Calculated properties

- ZnPt2Rh [#65]: r²SCAN interband ε2 (3 eV) 12, interband ε2 (5 eV) 6.2
- InCuY [#189]: r²SCAN electrons per atom (filled shells, In 5p) 2.5, band centre from the Fermi level (filled shells, In 5p) -2.45 eV